Computed values

amorphous InGaZnO4 of low density (4.75 g/cm³), H atom (neighbours Ga at 1.63 Å (which has 3 O), Zn at 1.94 Å (3 O); nearest O at 2.74 and 2.92 Å) at an O vacancy holding one H (charge +1; as H on metal; the missing O was bonded to 1 Ga and 2 Zn; nearest metals Ga at 1.8 Å, Zn at 2.1 Å, Zn at 2.8 Å, In at 3.1 Å and Ga at 3.7 Å)
functional: LAK on r²SCAN geometries
remark: such values missed their lab check, which had only other elements; a learned potential made the glass
electric quadrupole coupling constant C_Q of the ²H nucleus: 0.069 MHz
ηQ: 0.14